Computed values

## a-InGaZnO4 (cooling rate 3 K/ps), O atom (bonded to 1 In, 1 Ga and 1 Zn; 3.06 Å from the defect) at an O vacancy (charge +2; the missing O was bonded to 3 In; nearest metals In at 2.2 Å, In at 2.3 Å, In at 2.4 Å, Zn at 2.8 Å and Ga at 3.4 Å)
LAK on r²SCAN geometries results
remark: such values missed their lab check; a learned potential made the glass; includes a lasting rearrangement of the glass
¹⁷O quadrupole coupling constant (C_Q): 3.64 MHz